Simulation summary

We ran M06-SX on PtNiO4 (space group P2/m) and found that its calculated band gap is 2.2 eV.

When Mg$_5$S$_4$Te (space group I-4m2) ((001) biaxial strain, ε = +2.25%) is calculated with SevenNet-0 (machine-learned potential), the energy relative to the unstrained cell is 3.755 meV/atom and the mean in-plane stress, positive in tension is 1.009 GPa.

We ran r²SCAN on Si$_4$GeSn$_3$ (space group Cm) (-3% axial strain in the [100] direction) and found that its volume is 25 Å³/atom.

When AuSn$_2$Bi$_3$ (space group Cc) is calculated with PET-MAD-S 1.6 (machine-learned potential), the shear modulus (Hill average) is 10.26 GPa, the Young's modulus (Hill average) is 28.19 GPa, the highest zone-centre vibration of the computed cell is 153.2 cm⁻¹, the Poisson's ratio (Hill average) is 0.373, the longitudinal speed of sound in a polycrystal is 2.554 km/s and the transverse speed of sound in a polycrystal is 1.149 km/s.